Crystal; System; Method; Result
the first intermediate in the aqueous cleavage of the B-N bond of B(NH2)2-NHB(NH2)2 (a cluster model of boron nitride) by HF with H3O⁺; "3 further explicit waters, etchant at 1 mol/L, its parts already together, associative path; at this point: adduct"; B3LYP-D4/C-PCM; "length of the B–N bond to the leaving group 1.508 angstrom; new-bond length d(B–F) 1.452 angstrom; angle between the newly formed bond and the leaving-group bond 110 degrees"
third transition state in the aqueous cleavage of the B-N bond of B(NH2)2-NHB(NH2)2 (a cluster model of boron nitride) by OH⁻; "3 further explicit waters, etchant at 1 mol/L, associative path; at this point: B-N breaks"; B3LYP-D4/C-PCM; "length of the B–N bond to the leaving group 2.060 angstrom; modulus of the imaginary frequency ωi 271 cm⁻¹"
an intermediate of the gas-phase ligand exchange Zr(N(CH3)2)4 + BH3 → ZrH(N(CH3)2)3 + BH2N(CH3)2; singlet, with both the old and the new bonds; ωB97X-D3(BJ); "B-N bond distance (bond that forms during the reaction) 1.56 angstrom; boron-nitrogen bond order from Mayer analysis for the bond that the reaction forms 0.85"
third transition state in the aqueous cleavage of the B-N bond of B(NH2)(OH)-NHB(NH2)2 (a cluster model of boron nitride) by water; "3 further explicit waters, in pure water, associative path; at this point: H transfer"; B3LYP-D4/C-PCM; "length of the B–N bond to the leaving group 1.568 angstrom; modulus of the imaginary frequency ωi 979 cm⁻¹"
intermediate of the gas-phase ligand exchange Ta(N(CH3)2)5 + BH3 → TaH(N(CH3)2)4 + BH2N(CH3)2; singlet spin state, old bonds retained alongside the new; ωB97X-D3(BJ); "B-N bond distance (bond that forms during the reaction) 1.57 angstrom; boron-nitrogen bond order from Mayer analysis for the bond that the reaction forms 0.72"